Calculated properties

α-tungsten trioxide (space group P4/nmm) (-3% biaxial strain in the (001) plane, other dimensions held) was studied in SevenNet-0 (machine-learned potential), where its frequency of the lowest Γ-point optical mode (negative values denote imaginary frequencies) equals -173.6 cm^-1.
BAl$_{2}$N$_{3}$ (space group I$\bar{4}$m2) was studied in PET-MAD-S 1.6 (machine-learned potential), where its frequency of the lowest Γ-point optical mode (negative values denote imaginary frequencies) equals 278.9 cm^-1.